Calculated properties

Crystal & Case & Functional & Remark & Energy of the heaped or upright form less the flat-lying form [eV] \\
\hline
titanium cluster (n = 6) on a graphene support & unreacted with the surface & GGA-PBEsol & the same calculation in r2SCAN+rVV10 missed its lab check & -0.95 \\
Mo_5 on clean monoclinic HfO$_2$($\bar{1}$11) & unreacted with the surface & GGA-PBEsol & the same calculation in r2SCAN+rVV10 missed its lab check & -0.93 \\
4-atom Co cluster on CH$_3$-terminated Si(111), with one CH$_3$ per top-layer Si atom & unreacted with the surface & HSE06+D3(BJ)//r2SCAN+rVV10 & the same calculation in r2SCAN+rVV10 missed its lab check; may include a change of the surface itself; an atom lies within the surface; rests on an intact structure that is metastable against reacting with the surface; the program warned about an electronic state; the flat form isn't level & -0.59 \\
Cu_3 cluster adsorbed on a freestanding MoS$_2$ monolayer with a top-side S vacancy concentration of 1/16 & unreacted with the surface & r2SCAN+rVV10 & this method missed its lab check & 0.24 \\
Rh_5 on clean α-MoO$_3$(010) & unreacted with the surface & rev-vdW-DF2 & the same calculation in r2SCAN+rVV10 missed its lab check; an atom lies within the surface & -0.32 \\
a 3-atom Pt cluster on bare cubic TaN(100), distorted & unreacted with the surface & r2SCAN+rVV10 & this method missed its lab check; the slab's magnetism may be an artefact; a soft, vacancy-free slab, unlike the real crystal & 1.26 \\
a 3-atom Rh cluster on α-cristobalite SiO2(101) with 4.9 single silanols per nm² & unreacted with the surface & GGA-PBEsol & the same calculation in r2SCAN+rVV10 missed its lab check; may include a change of the surface itself; rests on an intact structure that is metastable against reacting with the surface; the flat form isn't level & -0.21 \\
Cu_6 adsorbed on pristine β-Si$_3$N$_4$(0001) & unreacted with the surface & r2SCAN+rVV10 & this method missed its lab check; the surface is metastable, as it has a lower form & 0.08 \\
Ta4/Ti(0001) & unreacted with the surface & r2SCAN+rVV10 & this method missed its lab check; the slab's magnetism may be an artefact & 1.97 \\
Ir_2 cluster on monolayer MoSe$_2$ & unreacted with the surface & rev-vdW-DF2 & the same calculation in r2SCAN+rVV10 missed its lab check; rests on an intact structure that is metastable against reacting with the surface; the flat form isn't level & -0.05 \\
3-atom Au cluster on Ru(0001), with a full layer of H in fcc hollows & unreacted with the surface & GGA-PBEsol & the same calculation in r2SCAN+rVV10 missed its lab check & 0.09 \\
adsorbed tungsten cluster of 6 atoms on clean GaN(10$\bar{1}$0) & unreacted with the surface & HSE06+D3(BJ)//r2SCAN+rVV10 & the same calculation in r2SCAN+rVV10 missed its lab check; a larger cell may hold a lower, longer shape; the program warned about an electronic state; the flat form isn't level & 0.55 \\
Bi_4 on clean α-Al$_2$O$_3$(0001) & unreacted with the surface & r2SCAN+rVV10 & this method missed its lab check; the flat form isn't level & -0.49 \\
Pd_3 cluster on monolayer WSe$_2$ & unreacted with the surface & r2SCAN+rVV10 & this method missed its lab check & 0.94 \\
In_6 adsorbed on a 2D h-BN monolayer & unreacted with the surface & GGA-PBEsol & the same calculation in r2SCAN+rVV10 missed its lab check & -0.37 \\
Ni6/Al(111) & unreacted with the surface & r2SCAN+rVV10 & this method missed its lab check; a larger cell may hold a lower, longer shape; rests on an intact structure that is metastable against reacting with the surface & 0.53 \\